DFT results

According to DFT-HSE06, platinum replacing zirconium (Pt_Zr) in monoclinic ZrO₂ (P2₁/c) (defect charge -3, electron spin 1/2, point symmetry ~C1) (remark: this charge is never the stable one) has a net spin on all the O atoms of 0.29 electrons, a net spin on all the Pt atoms of 0.64 electrons and a net spin on all the Zr atoms of 0.06 electrons.